Computed values

Calculations on trigonal Si<sub>3</sub>N<sub>4</sub> (P31c) (α-Si<sub>3</sub>N<sub>4</sub>-type, shear system (11-20)[0001], remaining stresses relaxed to zero) with DFT-r2SCAN (remark: the indices depend on the axes' setting, which may be turned 180° about c from the usual one) yield a distance between the Si-N neighbours that the load stretches most (at 31.5% shear strain) of 1.813 Å.